First-principles data

Calculations on Mn$_2$Ba$_2$O$_5$ (Pbam) (at T = 300 K) with r²SCAN+U yield a phonon thermal conductivity in the a direction inside one 100 nm grain of 3.7 W/(m·K), a phonon thermal conductivity in the b direction inside one 100 nm grain of 3.3 W/(m·K) and a lattice contribution to the thermal conductivity along c within one grain of size 100 nm of 5.3 W/(m·K).